First-principles data

When the second transition state in the aqueous cleavage of the Si-O bond of SiH2(SiH3)-OH (a cluster model of silicon) by OH⁻ (3 further explicit waters, etchant at 1 mol/L, associative path; at this point: Si-O breaks) is calculated with B3LYP-D4/C-PCM, the distance between the central Si and the leaving O is 2.429 Å and the imaginary frequency (absolute value) is 127 1/cm. When the intermediate in the aqueous cleavage of the Si-O bond of Si(CH3)(OH)2-OSiH3 (a cluster model of a low-k organosilicate) by HF (6 further explicit waters, etchant at 1 mol/L, associative path; at this point: adduct) is calculated with B3LYP-D4/C-PCM, the distance between the central Si and the leaving O is 1.733 Å, the new Si–F bond length is 1.864 Å and the angle between the newly bound group and the leaving group at the reaction center is 172 deg.